Computed values

Compound & Symmetry & System & Functional & Result & measured \\
\hline
SrAgI5Br & P1 & - & GGA-PBEsol & a-axis lattice constant 4.881 angstrom; b-axis length 8.043 angstrom; c 8.316 angstrom; density 4.676 g/cm³; mean nearest-neighbor separation 2.808 angstrom & - \\
GdCuO2 & P63/mmc & - & GGA-PBEsol & a-axis lattice constant 3.590 angstrom; c 11.25 angstrom; density 6.688 g/cm³; mean nearest-neighbor separation 1.923 angstrom; shortest center-to-vertex distance in the Cu coordination polyhedron 1.794 angstrom; maximum first-shell bond length around copper 1.794 angstrom & - \\
YZn$_2$Al$_2$ & Fmmm, #69 & - & r²SCAN & a-axis lattice constant 5.744 angstrom; b-axis length 5.763 angstrom; c 10.96 angstrom; density 5.010 g/cm³; mean nearest-neighbor separation 2.596 angstrom; mean Al–neighbor distance (4 nearest neighbors) 2.559 angstrom & - \\
BaCaS2 & R-3m & +1.6% biaxial strain in the (0001) plane & HSE & a-axis lattice constant 4.341 angstrom; c 20.82 angstrom; density 3.542 g/cm³; mean nearest-neighbor separation 3.001 angstrom; shortest center-to-vertex distance in the Ca coordination polyhedron 2.949 angstrom; maximum first-shell bond length around calcium 2.949 angstrom & - \\
δ′-niobium mononitride & - & - & r²SCAN & a-axis lattice constant 2.970 angstrom; c 5.581 angstrom; density 8.330 g/cm³; mean nearest-neighbor separation 2.211 angstrom; mean Nb–neighbor distance (6 nearest neighbors) 2.211 angstrom & a = 2.968, c = 5.548 Å (hexagonal); NbN (cubic, Fm-3m): density 8.47 g/cm³ (298 K) \\
ZnGeN2 & R-3m & +1% biaxial strain in the (10-10) plane & r²SCAN & a-axis lattice constant 2.953 angstrom; c 15.24 angstrom; density 7.131 g/cm³; mean nearest-neighbor separation 2.069 angstrom; shortest center-to-vertex distance in the Ge coordination polyhedron 2.024 angstrom; maximum first-shell bond length around germanium 2.044 angstrom & - \\
NbAu2 & I4/mmm & - & r²SCAN & a-axis lattice constant 2.911 angstrom; c 12.35 angstrom; density 15.45 g/cm³; mean nearest-neighbor separation 2.874 angstrom & - \\
3R-Lu$_2$CCl$_2$ & - & P = 1.5 GPa & r2SCAN+D3(BJ) & a-axis lattice constant 3.559 angstrom; c 26.51 angstrom; density 7.414 g/cm³; mean nearest-neighbor separation 2.525 angstrom; shortest center-to-vertex distance in the C coordination polyhedron 2.425 angstrom; maximum first-shell bond length around carbon 2.425 angstrom & Lu2CCl2 (3R, R-3m) at ambient pressure: a = 3.602, c = 27.16 Å \\
Pt2SOTe2 & Cm & - & r2SCAN+rVV10 & a-axis lattice constant 6.482 angstrom; b-axis length 3.742 angstrom; c 9.228 angstrom; density 10.29 g/cm³; mean nearest-neighbor separation 2.470 angstrom; mean O–neighbor distance (3 nearest neighbors) 2.351 angstrom & - \\
GaAl2PAs2 & Imm2 & - & r²SCAN & a-axis lattice constant 3.963 angstrom; b-axis length 11.89 angstrom; c 5.605 angstrom; density 3.829 g/cm³; mean nearest-neighbor separation 2.400 angstrom; mean P–neighbor distance (2 nearest neighbors) 2.372 angstrom & - \\
ordered AlP$_{0.5}$Sb$_{0.5}$ & P3m1, #156 & uniaxial strain ∥ [11$\bar{2}$0]: -3% & r²SCAN & a-axis lattice constant 4.099 angstrom; c 6.818 angstrom; density 3.530 g/cm³; mean nearest-neighbor separation 2.441 angstrom; shortest center-to-vertex distance in the P coordination polyhedron 2.377 angstrom; maximum first-shell bond length around phosphorus 2.469 angstrom & - \\
ordered W$_{0.75}$Mo$_{0.25}$Ta$_2$ & Immm, #71 & P = 8 GPa & r²SCAN & a-axis lattice constant 4.550 angstrom; b-axis length 6.442 angstrom; c 13.61 angstrom; density 17.44 g/cm³; mean nearest-neighbor separation 2.764 angstrom; shortest center-to-vertex distance in the W coordination polyhedron 2.768 angstrom & - \\